According to r2SCAN meta-GGA, Sc substituting for Zr (next to 3 S and 3 Se) in a sheet of Zr2TiS3Se3 (1 in 6) has a calculated largest energy gap near the Fermi level of 0.527 eV and a calculated energy gap between occupied and unoccupied states of 0.000 eV.

According to DFT (PBEsol), Ta₆Nb(100) surface in C2/m (film 10.3 angstroms in thickness) has a specific surface energy of 2.8 J m-2.

At the MACE-MPA-0 (machine-learned potential) level, Pt₈Zn₄SiGe₃ in Cm shows a B_0 of 100 GPa.

At the DFT (PBEsol) level, Ir₃Co in I4/mmm shows a density of states within about 0.2 eV of the Fermi energy of 1.190 states/eV per atom, a ⟨v_F⟩ of 4.254 10⁵ m/s, a degree of spin polarisation around E_F of 2.27 % and a maximum atom-resolved spin moment of 1.010 μ_B.

According to r²SCAN+rVV10, a neutral Ti vacancy (8-fold site) in Ti2Pd2Ni2InAl in P-4m2 (32-atom cell) has a density of states within about 0.4 eV of the Fermi energy of 0.687 states/eV per atom.

According to HSEsol, neutral oxygen at an interstitial site (Oᵢ) in Sr₂Pd₃AgBi₄ in P4̄m2 (calculated in a cell of 30 atoms) has a density of states within about 0.4 eV of the Fermi energy of 0.354 states/eV per atom.

At the r2SCAN meta-GGA level, a neutral nitrogen vacancy defect (VN) (site 3 of 5) in Ga₆N₅As in Cm (calculated in a cell of 24 atoms) shows an average outward breathing displacement of the defect's nearest neighbours of -0.077 Å and a maximum atomic displacement in the host lattice of 0.226 Å.

At the r2SCAN meta-GGA level, the (101) surface of YCuBi2 in P4/nmm (8.1 Å film) shows an average nearest-neighbor distance ⟨d_NN⟩ of 2.809 Å, a slab thickness d between the centres of the outermost atoms of 7.018 Å and a closest atom–atom distance of 2.589 Å.

According to HSE06 hybrid DFT, InAl₄AsSb₄(112̄0) surface in R3m (film 6.5 angstroms in thickness) has a specific surface energy of 0.6 J m-2.

According to PBEsol+DMFT, Zr3RuFe2 in P4/mmm has a largest long-lived d-shell local moment in the paramagnetic state of 0.322 μ_B and a max. instantaneous d moment of 1.706 μ_B.

According to WC, a slab model of the (001) surface of MgLa₃Al (~11 Å slab cut parallel to {110} of the tetragonal parent structure, with Lu occupying the outermost La sites) has a density of states within about 0.2 eV of the Fermi energy of 1.062 states/eV per atom.

According to HSE06 hybrid DFT, K₅H₃F₂ in C2/m has a calculated band-gap energy of 5.0 eV.

At the HSE06 hybrid DFT level, Lu substituting for Sn in SnS2 in I41/amd (1 in 8) (remark: doubtful: it includes the strain energy of another functional's geometry) shows a ΔE_sub of -2.4 eV.

According to Stillinger-Weber (force field), Hg₈SeS₃Te₄ in C2 has a G_Hill of 16.82 GPa, a VRH Young's modulus of 45.42 GPa, a Γ-point frequency of the computational cell's topmost phonon branch of 332.9 cm⁻¹, a mixing energy relative to Hg₂SeTe and Hg₂STe in the I4̄2d structure of 0.898 meV atom⁻¹, a ν_VRH of 0.350 and a longitudinal acoustic velocity (polycrystalline average) of 3.010 km/s.

At the HSE06 hybrid DFT level, BaCoF₆(112̄0) surface in R3̄m (film 7.3 angstroms in thickness) shows a maximum atom-resolved spin moment of 3.576 μ_B.

At the r2SCAN meta-GGA level, a neutral iodine antisite on the chlorine site (ICl) in Rb₂ThCl₂I₄ in C2/m (36-atom cell, chemical potentials of the pure elements) shows an energy of formation of 1.2 eV.